DFT results

Within r2SCAN+rVV10, a surface N atom (bonded to H and Si, and to Si of the adsorbate; accepting an H bond from N, donating an H bond to N; level with the adsorbate-free surface's top heavy atom) beside the adsorbed product of the step N-SiH(NMe2)2* + NH3 → N-SiH(NH2)(NMe2)* + HNMe2 (earlier: SiH(NMe2)3 binds at N-H and loses NMe2 as HNMe2) on β-Si3N4(0001) with 6.0 NH2 and 6.0 NH per nm² (coverage 0.67 per nm²) (remark: the product may have lower forms) is found to have a bonded N–H distance of 1.02 Å, a bonded N–Si distance of 1.72 Å, a length of the N-Si bond to the adsorbed species of 1.71 Å, a H···acceptor distance of the hydrogen bond accepted from N of 2.35 Å and a H···N distance of the donated hydrogen bond of 1.95 Å.